Computed values

Q: What does HISS give for Hg_Si in alpha-quartz SiO2 (net spin 0 μB at charge 0 and 1 μB at charge -1, in a metastable form at charge -1) (remark: a lower electronic state was found; such values missed their lab check)?
A: The E(q = 0, Req of q = -1) − E(q = 0, Req of q = 0) is 2.53 eV and the E(q = -1, Req of q = 0) − E(q = -1, Req of q = -1) is 5.11 eV.

Q: What does rev-vdW-DF2//r2SCAN+rVV10 give for the reaction H2O(g) → O(surface) + H2(g) on initially bare Ru(10-10), after adsorbing 4.4 O per nm² (0.92 nm² cell) (remark: r2SCAN+rVV10 missed its lab check; r2SCAN+rVV10's magnetism here may be an artefact)?
A: The ΔEr averaged over coverage from 0 to this value is -0.50 eV.

Q: What does RPBE//rev-vdW-DF2 give for the elementary step CHCHCHCCCHO* + * → CCHCHCCCHO* + H* on Ir(211) (remark: not checked against measurements)?
A: The ΔE_rxn (species adsorbed separately) is 0.07 eV.

Task: estimate the harmonic transition-state theory on rev-vdW-DF2 result for the CHCHCH* fragmentation step giving C2H2* + CH* on a NiSi(111) slab with an Ni/Si mixed termination (remark: this method missed its lab check on barriers; a much lower path may exist).
Answer: log10(kf/s⁻¹) at 200 °C -3.5, log10(kf/s⁻¹) at 300 °C -0.6, log10(kf/s⁻¹) at 400 °C 1.4 and log10 of the site-normalized backward rate constant in s⁻¹ at unit coverages, 300 °C 0.6

Task: estimate the r2SCAN+rVV10 result for the reaction SiMe3(NMe2) → SiMe3* + NMe2* (dissociative adsorption) on bare (0001) surface of α-Al2O3 (1.37 nm² cell).
Answer: zero-point correction to Ea from the adsorbed state -0.05 eV, ΔZPE of the transition state relative to the separated reactants -0.04 eV, change in zero-point energy on adsorption, before reaction 0.01 eV and zero-point vibrational energy (ZPVE) correction to the reaction energy of the product relative to the separated reactants -0.02 eV

Task: estimate the harmonic transition-state theory on r2SCAN+rVV10//rev-vdW-DF2 result for the reaction SiI2OH* → SiIOH* + I* on Ru/Si-terminated CsCl-type RuSi(110) (remark: the same calculation in rev-vdW-DF2 missed its lab check on barriers).
Answer: log10(kf/s⁻¹) at 200 °C 10.5, log10(kf/s⁻¹) at 300 °C 10.9, log10(kf/s⁻¹) at 400 °C 11.1 and log10 of the site-normalized backward rate constant in s⁻¹ at unit coverages, 300 °C 11.4

Q: What does LDA give for the antipolar Pbca phase of ZrO2 with Y and Ta substituted on 12.5% and 12.5% of the cation sites, respectively (stress-free, one quasi-random Zr24Y4Ta4O64 cell) (remark: not checked against measurements)?
A: The E − E_Pca2_1 is -12.3 meV per formula unit.

Q: What does transition-state theory on r2SCAN+rVV10 give for the reaction C6H6N* + H2 → aniline + H* at a full inhibitor layer of aniline (bound by aniline → C6H6N* + ½ H2; 2.0 per nm²) on clean (110) facet of W (1.48 nm² cell, gas at 10 Pa) (remark: this method missed its lab check on layers' densities and losses; a barrierless path may exist; the saddle covers only part of the step)?
A: The log10 of the rate constant of the reverse reaction in s⁻¹ at 250 °C is 6.0 and the log10 of the reactive sticking coefficient at 250 °C is -17.4.

Task: estimate the r2SCAN+rVV10 result for SiH2Cl2 on hydroxylated β-Ga2O3(010) (5.8 terminal and 5.8 bridging OH per nm²) (coverage 0.73 per nm², intact) (remark: at best metastable, as a reacted form is lower in r2SCAN+rVV10; a bond of the surface opens).
Answer: surface distortion energy 2.93 eV, deformation energy of the adsorbate 3.75 eV, adsorbate-slab interaction energy, excluding deformation energies -7.71 eV, nonlocal correlation contribution to the adsorption energy (dispersion) -0.49 eV, ΔZPE of adsorption 0.08 eV and highest harmonic vibrational frequency of the adsorbate 1994 cm⁻¹

Task: estimate the LAK + Boltzmann transport with a constant mean free path result for L12 Pt3Zn (Pm-3m) (r2SCAN structure) (remark: the same calculation in r2SCAN missed its lab check).
Answer: ordinary RH (295 K, B → 0) 0.663 ×10⁻¹⁰ m³/C

Task: estimate the r²SCAN result for an isolated 1.18 nm thick (001) slab of NbAs (I41md, No. 109) (8 atomic layers, unlike faces with the top one Nb-terminated) (remark: magnetic here, unlike the bulk, perhaps spuriously).
Answer: DOS at EF 0.293 states/(eV atom)

Task: estimate the LAK on r2SCAN geometries result for an O atom (bonded to 2 In and 1 Ga at 1.78 to 2.11 Å) in a-In-Ga-O (cation ratio In:Ga = 3:1) (defect-free, quenched sample 4) (remark: such values missed their lab check; a learned potential made the glass).
Answer: C_Q(¹⁷O) 4.52 MHz

Q: What does transition-state theory on r2SCAN+rVV10 give for the etch step H2O2(g) → H2O (near the surface, with no covalent bond to it) + O (on its neighbour Ge and a further Si), with the surface's Ge-Si parted (the first reaction of H2O2 near the Si-Ge back bond of (*Ge)(*Si)(*SiH)SiH; Ge in place of one of the site's Si neighbours) on Si(100)-(2×1), with one H on each dimer atom (1.18 nm² cell) (remark: this method missed its lab check on barriers; another bond may react more easily)?
A: The log10 of the rate per empty site in s⁻¹ for gas-phase reactant at 1 Torr crossing the barrier at 25 °C is -5.5, the log10 of the rate per empty site in s⁻¹ for gas-phase reactant at 1 Torr crossing the barrier at 250 °C is -2.2, the log10 of the rate per empty site in s⁻¹ for gas-phase reactant at 1 Torr crossing the barrier at 600 °C is -0.2, the log10 of the first-order rate constant in s⁻¹ for reaction of the adsorbed reactant at 25 °C is 0.3, the log10 of the first-order rate constant in s⁻¹ for reaction of the adsorbed reactant at 250 °C is 5.2 and the log10 of the first-order rate constant in s⁻¹ for reaction of the adsorbed reactant at 600 °C is 7.9.

Task: estimate the PBEsol + Landauer transport result for the Σ51 (117)[1-10] symmetric tilt grain boundary in bcc Mo (remark: the same calculation in r2SCAN missed its lab check).
Answer: Sharvin-corrected specific resistance 0.672 fΩ m², average electron reflection coefficient 46.1 % and area-normalised Landauer conductance, G/A 0.6865 ×10¹⁵ S/m²

Task: estimate the r2SCAN+rVV10 result for a surface Hf atom (bonded to 6 O, and to N of the adsorbate; 1.5 Å below the adsorbate-free surface's top heavy atom) beside intact adsorbed trimethyl(pyrrolidino)silane on monoclinic HfO2(-111) hydroxylated to 2.3 bridged and 2.3 terminal OH groups/nm² (coverage 0.76 per nm²).
Answer: shortest Hf–O bond 2.07 Å, longest Hf–O bond length 2.22 Å and surface–adsorbate Hf–N bond length 2.51 Å

Q: What does r²SCAN give for Ag_Si in WSi2 (I4/mmm, No. 139) (rich limits set by the pure elements or spontaneous vacancies, ignoring other compounds) (remark: not checked against measurements; may not be converged with the cell's size)?
A: The Ag impurity formation energy in the W-rich limit, referenced to bulk Ag is 2.37 eV and the Ag impurity formation energy in the Si-rich limit, referenced to bulk Ag is 2.84 eV.

Task: estimate the RPBE on r2SCAN+rVV10 geometries result for Ir (single atom) / free-standing pristine hexagonal SiO2 bilayer (remark: not checked against measurements; the top is a crossing of two electronic states; a trap on the path costs more to leave; assumes that the spin changes freely).
Answer: permeation barrier across the sheet, referenced to the landing site 0.86 eV

Q: What does rev-vdW-DF2 on r2SCAN+rVV10 geometries give for the reaction P-O + HF → P-F + H-O of one molecule with one P-O bond in Si28B6P4O75 model of BPSG with three B and two P for every 14 Si (at one 1.56 Å bond picked as typical, with the attacked P bonded to 4 O, and the leaving O to 1 P and 1 Si at an angle of 151° to the bond) (remark: barely checked against measurements; the glass is a bond-switching model; other bonds change too; probably about 0.2 eV too low, to judge by coupled cluster on molecules; the highest of 3 saddles; the H passes by way of another atom; a higher saddle may lie on the way)?
A: The saddle-point energy (isolated molecule + pristine glass taken as zero) is 0.89 eV and the barrier to reaction from the molecule's energetically most favourable state beside the bond is 1.35 eV.

Task: estimate the r2SCAN+rVV10 result for BuPO3H2 adsorbed on bare RuO2(110) (coverage 0.85 per nm², intact) (remark: the slab's magnetism is unchecked; the slab's magnetism is probably much exaggerated; at best metastable, as a reacted form is lower in r2SCAN+rVV10).
Answer: Q_Bader(adsorbate), net 0.17 e, ΔWF on adsorption -0.77 eV and absolute net spin population of the adsorbate from Hirshfeld analysis 0.01 μ_B

Q: What does r²SCAN give for an O atom (of a hydroxyl; neighbours Ga at 2.02 Å (which has 5 O), Zn at 2.02 Å (5 O), Ga at 2.08 Å (5 O); H at 0.970 Å; 0.97 Å from the defect) at interstitial H (charge +1; as a hydroxyl; nearest metals Ga at 2.4 Å, Ga at 2.7 Å, Zn at 2.7 Å, Ga at 2.8 Å and Ga at 3.2 Å) in a-InGaZnO4 (remark: such values missed their lab check; a learned potential made the glass; includes a lasting rearrangement of the glass)?
A: The C_Q(¹⁷O) is -6.32 MHz and the electric-field-gradient (EFG) asymmetry η is 0.10.

Task: estimate the ωB97M-V//ωB97X-D3(BJ) result for gaseous GeCl2Br (name: bromodichlorogermyl radical).
Answer: Cl 3p contribution to the hole orbital after ionisation without geometry relaxation 29 %, Ge 4p contribution to the hole orbital after ionisation without geometry relaxation 24 %, Ge 4s contribution to the hole orbital after ionisation without geometry relaxation 23 %, Br 4p contribution to the hole orbital after ionisation without geometry relaxation 20 % and rms radius of the orbital vacated by ionization without geometry relaxation 2.1 Å

Task: estimate the HSE06 result for a N_C-B_C pair in 4H-SiC (P63mc, No. 186) (in its lowest form at each charge) (remark: not checked against measurements).
Answer: ΔEf (q = 0) at a hydrostatic volume change ΔV/V0 = -1.5% 46 meV, ΔEf (q = 0) at a hydrostatic volume change ΔV/V0 = +1.5% -47 meV, E_form(ε_biax = -2%) − E_form(ε_biax = 0), (001) plane, q = 0 120 meV, E_form(ε_biax = +2%) − E_form(ε_biax = 0), (001) plane, q = 0 -132 meV, change in defect formation energy at -1% strain under uniaxial stress along [100] for charge state 0, most favorable orientation 21 meV and change in defect formation energy at +1% strain under uniaxial stress along [100] for charge state 0, most favorable orientation -28 meV

Task: estimate the HSE06 result for polar orthorhombic (Pca21) ZrO2 with Ga on 6.25% of the cation sites and compensating vacancies on 1.56% of the O sites (stress-free, one quasi-random Zr30Ga2O63 cell) (remark: not checked against measurements).
Answer: Hill bulk modulus, BH 192 GPa and shear modulus G (VRH) 87 GPa

Task: estimate the rev-vdW-DF2 result for Al(CH3)Cp adsorbed on Al-terminated RuAl(100) (remark: this method missed its lab check).
Answer: ΔEf (vs. Al(s), CH4(g), H2(g)) 5.45 eV

Task: estimate the scalar-relativistic LDA result for an isolated system of one neutral magnesium atom and one neutral lutetium atom (lowest electronic state found, relative to the separate atoms) (remark: not checked against measurements).
Answer: V(r = 2 Å) 3.183 eV, V(r = 2.2 Å) 1.595 eV, V(r = 2.4 Å) 0.636 eV, V(r = 2.6 Å) -0.076 eV, V(r = 2.8 Å) -0.442 eV and V(r = 3 Å) -0.593 eV

Task: estimate the BEEF-vdW on rev-vdW-DF2 geometries result for an ordered monolayer of the thiol C4H10S (R-SH → RS* + ½ H2, R = butyl) on clean Pt(111) single-crystal surface (remark: not checked against measurements; a small difference, which magnifies errors).
Answer: reaction energy per additional molecule as coverage goes from 3.75 to 4.28 nm⁻² (negative if favourable) -0.8 eV and reaction energy per additional molecule as coverage goes from 4.28 to 5.00 nm⁻² (negative if favourable) -0.9 eV

Task: estimate the r2SCAN-D4//PBE0-D3(BJ) result for the gas-phase reaction In(OMe)3 + H2O → In(OH)(OMe)2 + MeOH (remark: not checked against measurements; the saddle lies below the separated products; the reactants first form a complex; the barrier from the reactants' complex may be much higher).
Answer: ΔH^‡ at 298 K for one step, referenced to isolated reactants -65.8 kJ/mol

Task: estimate the DD-PBE0 on r2SCAN geometries result for Sn dissolved interstitially in low-k organosilicate glass (SiCOH) with two CH3 groups for every three Si (charge 0, mean over cells' lowest sites) (remark: not checked against measurements; the glass is a bond-switching model).
Answer: solution energy relative to an isolated Sn atom -0.71 eV

Task: estimate the CCSD(T)//ωB97X-D3(BJ) result for e + GeCl(OH)3 → Cl + Ge(OH)3+ + 2e (dissociative ionization, gas phase) (remark: not checked against measurements).
Answer: minimum energy thermochemically required for the reaction at 0 K 11.80 eV

Q: What does r2SCAN+rVV10//PBE0-D3(BJ) give for the gas-phase reaction Co(Me-amd)2 → Co(CH3NC(CH3)N)(Me-amd) + CH3 (Me-amd: N,N'-dimethylacetamidinate) (remark: not checked against measurements; a ground state's spin is unsure)?
A: The ΔH_298K of reaction is 242.7 kJ/mol.

Task: estimate the rev-vdW-DF2 result for AsH3 adsorbate on the clean (0001) surface of cobalt (coverage 1.19 per nm², reacted: split into As (on Co) and 3 × H (on Co), 3 As-H bonds opened) (remark: the same calculation in r2SCAN+rVV10 missed its lab check; other products may be lower).
Answer: reactive adsorption energy from the gas (negative if exothermic) -3.37 eV

Task: estimate the LAK + defect scattering theory result for B_i in Nb (Im-3m, No. 229).
Answer: Δρ0/c in the dilute limit 6.88 μΩ cm per at.%